A 2D form of MoS2 (+0.8% uniaxial strain in its plane, at right angles to a shortest lattice vector) was studied in LDA, where its frequency of the lowest Γ-point optical mode (negative values denote imaginary frequencies) equals 287.0 cm-1. HfO4V (space group Pmn21, No. 31) was studied in CHGNet 0.3.0 (machine-learned potential), where its frequency of the lowest Γ-point optical mode (negative values denote imaginary frequencies) equals 35.28 cm-1. Ga2N5Sc3 (space group I4/mmm, No. 139) (on the lattice of Sc3In2N5) was studied in r²SCAN, where its frequency of the lowest Γ-point optical mode (negative values denote imaginary frequencies) equals -171.3 cm-1. Within PET-OMat-S (machine-learned potential), Cl2Mn3Na2P2 (space group C2/c, No. 15) is found to have a frequency of the lowest Γ-point optical mode (negative values denote imaginary frequencies) of 20.99 cm-1. zircon-type BiO4V (-1.2% uniaxial strain along [110]) was studied in GGA-PBE, where its frequency of the lowest Γ-point optical mode (negative values denote imaginary frequencies) equals 63.03 cm-1, its average ε_∞ equals 5.684 and its long-wavelength index of refraction (isotropic average) equals 2.384. When unstrained BiO4V (phase not stated) is measured, the refractive index is 2.45 (single crystal, at 670 nm, mean refractive index). AlGaP2 (space group P3m1, No. 156) (at 1 GPa) was studied in GGA-PBEsol, where its frequency of the lowest Γ-point optical mode (negative values denote imaginary frequencies) equals 85.01 cm-1 and its average ε_∞ equals 9.430. CuO (space group P42/mmc) (on the lattice of AgO) was studied in LDA, where its frequency of the lowest Γ-point optical mode (negative values denote imaginary frequencies) equals 135.3 cm-1. Ga2Al4NP5 (space group P3m1) was studied in GFN1-xTB (tight binding), where its frequency of the lowest Γ-point optical mode (negative values denote imaginary frequencies) equals 47.91 cm-1. Al3In2N6Y (space group P3m1, No. 156) was studied in PET-MAD-S 1.6 (machine-learned potential), where its frequency of the lowest Γ-point optical mode (negative values denote imaginary frequencies) equals 79.71 cm-1. SnSiO4 (space group P21) was studied in SevenNet-0 (machine-learned potential), where its frequency of the lowest Γ-point optical mode (negative values denote imaginary frequencies) equals -25.30 cm-1. Within SevenNet-l3i5 (machine-learned potential), NbO2S2Y (space group P-4m2, No. 115) is found to have a frequency of the lowest Γ-point optical mode (negative values denote imaginary frequencies) of -188.8 cm-1. AuPd5Sn2 (space group Amm2, No. 38) was studied in PET-OMat-S (machine-learned potential), where its frequency of the lowest Γ-point optical mode (negative values denote imaginary frequencies) equals 42.36 cm-1. Within GGA-PBEsol, AuIn2Sb3 (space group Imm2, No. 44) is found to have a frequency of the lowest Γ-point optical mode (negative values denote imaginary frequencies) of 26.50 cm-1. Al3Te4 (space group Fd-3m, No. 227) was studied in r²SCAN, where its frequency of the lowest Γ-point optical mode (negative values denote imaginary frequencies) equals 58.67 cm-1. pyrite-type PdSb2 was studied in MACE-MPA-0 (machine-learned potential), where its frequency of the lowest Γ-point optical mode (negative values denote imaginary frequencies) equals 54.72 cm-1. Within GGA-PBEsol, CsRbClI (space group P4mm) (-3.6% biaxial strain in the (001) plane) is found to have a frequency of the lowest Γ-point optical mode (negative values denote imaginary frequencies) of 22.27 cm-1, an average ε_∞ of 2.630, a long-wavelength index of refraction (isotropic average) of 1.622 and an optical birefringence (extraordinary minus ordinary) of -0.037. A sheet of MoSe2 (+1% uniaxial strain in its plane, at right angles to a shortest lattice vector) was studied in GGA-PBE, where its frequency of the lowest Γ-point optical mode (negative values denote imaginary frequencies) equals 160.8 cm-1. WGeSi (space group Cm) was studied in SevenNet-l3i5 (machine-learned potential), where its frequency of the lowest Γ-point optical mode (negative values denote imaginary frequencies) equals 65.00 cm-1. Within GGA-PBEsol, Li2O6TiW (space group R3, No. 146) is found to have a frequency of the lowest Γ-point optical mode (negative values denote imaginary frequencies) of 174.8 cm-1, an average ε_∞ of 4.701, a long-wavelength index of refraction (isotropic average) of 2.168 and an optical birefringence (extraordinary minus ordinary) of -0.451. Within PET-MAD-S 1.6 (machine-learned potential), BrMg2MoN2 (space group P-6m2, No. 187) is found to have a frequency of the lowest Γ-point optical mode (negative values denote imaginary frequencies) of -57.43 cm-1. Within LDA, AlCuTe2 (space group P3m1, No. 156) (-0.5% biaxial strain in the (0001) plane) is found to have a frequency of the lowest Γ-point optical mode (negative values denote imaginary frequencies) of 35.55 cm-1. LaLuO2S (space group P3m1, No. 156) (-0.75% biaxial strain in the (0001) plane) was studied in SevenNet-l3i5 (machine-learned potential), where its frequency of the lowest Γ-point optical mode (negative values denote imaginary frequencies) equals 41.51 cm-1. Al2AsP (space group R3m, No. 160) was studied in GGA-PBE, where its frequency of the lowest Γ-point optical mode (negative values denote imaginary frequencies) equals 90.29 cm-1, its average ε_∞ equals 8.788, its long-wavelength index of refraction (isotropic average) equals 2.964 and its optical birefringence (extraordinary minus ordinary) equals 0.000. A 2D form of GaInS2 (on the lattice of InGaSe2) was studied in PET-OMat-S (machine-learned potential), where its frequency of the lowest Γ-point optical mode (negative values denote imaginary frequencies) equals 52.66 cm-1.